| Compound | Space group | System | Theory | Remark | Result |
|---|---|---|---|---|---|
| theta-Al2O3 | #12 | interstitial S atom (S_{i}), in the lowest form on its migration path | GGA-PBEsol | not checked against measurements | lowest principal value of the elastic dipole (positive if it expands the crystal) (charge 0) 11.9 eV; middle principal value of the elastic dipole (positive if it expands the crystal) (charge 0) 16.2 eV; highest principal value of the elastic dipole (positive if it expands the crystal) (charge 0) 32.2 eV |
| monoclinic HfO2 | - | interstitial Ta atom (Ta_{i}), in its lowest form at each charge | r²SCAN | not checked against measurements | lowest principal value of the elastic dipole (positive if it expands the crystal) (charge -1, Fermi level at the valence band top) 6.0 eV; middle principal value of the elastic dipole (positive if it expands the crystal) (charge -1, Fermi level at the valence band top) 16.5 eV; highest principal value of the elastic dipole (positive if it expands the crystal) (charge -1, Fermi level at the valence band top) 31.6 eV |
| hexagonal GaN | - | defect pair of a Mn dopant on a Ga site and the N self-interstitial (Mn_{Ga}–N_{i}), in its lowest form at each charge | r²SCAN | not checked against measurements | lowest principal value of the elastic dipole (positive if it expands the crystal) (charge +1, Fermi level at the valence band top) 4.7 eV; middle principal value of the elastic dipole (positive if it expands the crystal) (charge +1, Fermi level at the valence band top) 14.2 eV; highest principal value of the elastic dipole (positive if it expands the crystal) (charge +1, Fermi level at the valence band top) 20.2 eV |
| 4H-SiC | #186 | defect pair of a Ti dopant on a Si site and the C self-interstitial (Ti_{Si}–C_{i}), in its lowest form at each charge | HSE | not checked against measurements | lowest principal value of the elastic dipole (positive if it expands the crystal) (charge -1, Fermi level at the valence band top) 13.7 eV; middle principal value of the elastic dipole (positive if it expands the crystal) (charge -1, Fermi level at the valence band top) 19.4 eV; highest principal value of the elastic dipole (positive if it expands the crystal) (charge -1, Fermi level at the valence band top) 41.2 eV |